| Crystal | Theory | Remark | Valence offset (film less substrate) [eV] | Conduction offset (film less substrate) [eV] |
|---|---|---|---|---|
| rock-salt LuN(100)/tetragonal AlInP2(100) [zincblende (110)] interface | r²SCAN+rVV10 with HSE06 band edges | - | -0.268 | -1.39 |
| Fm-3m RbI(100) on I41/a CaWO4(001) | r²SCAN+rVV10 with HSE06 band edges | - | 2.07 | 1.09 |
| spinel ZnRh2O4(100)/cubic BaSnO3(100) interface | r²SCAN+rVV10 with HSE06 band edges | - | -0.0888 | 0.261 |
| α-BiTaO4(010)/cubic ZnS(110) interface | r²SCAN+rVV10 with HSE06 band edges | - | -1.32 | -0.507 |
| orthorhombic LiC(101)/tetragonal Rb2HgO2(101) interface, coincidence cell 2 | r²SCAN+rVV10 with HSE06 band edges | - | -1.13 | 0.125 |
| hexagonal Na3Sb(10-10)/rhombohedral Al2O3(01-12) interface | r²SCAN+rVV10 with HSE06 band edges | - | 4.02 | -3.29 |
| tetragonal HfO2(001)/orthorhombic Si2N2O(110) interface | r²SCAN+rVV10 with HSE06 band edges | - | -1.31 | -1.66 |
| cubic MgAl2O4(100)/orthorhombic SrBi2Ta2O9(100) interface | r²SCAN+rVV10 with HSE06 band edges | - | -0.142 | 3.39 |
| rhombohedral NdAlO3(10-14)/trigonal SiO2(10-10) interface | r²SCAN+rVV10 with HSE06 band edges | 4f levels left out | 1.47 | -0.719 |
| tetragonal NbO2(100)/orthorhombic MgB7(011) interface | r²SCAN+rVV10 with HSE06 band edges | - | -0.0615 | -0.698 |
| half-Heusler ZrCoBi(110)/tetragonal CuGaS2(110) interface | r²SCAN+rVV10 with HSE06 band edges | - | 0.469 | -0.419 |
| rhombohedral KLaO2(10-14)/trigonal La2O3(01-11) interface | r²SCAN+rVV10 with HSE06 band edges | - | 0.140 | -0.00424 |